First-principles data

Compound; Symmetry; Method; Result
La2YCoBi; P4/mmm; r2SCAN+rVV10; magnetic moment per atom 0.00 μB/atom
HfCoPtZn intermetallic; F-43m; r²SCAN; avg. spin mag. moment per Co (own + induced) 1.23 μB
CaLa3Fe intermetallic; Pm-3m; r²SCAN; highest spin moment in any atom-centred sphere 1.48 μB
NbIr4Al5; P4/mmm; r²SCAN; "small-sphere absorption in water over the 400–700 nm range 16 μm²/μm³; small-sphere absorption in water over the 700–1350 nm range 5.4 μm²/μm³"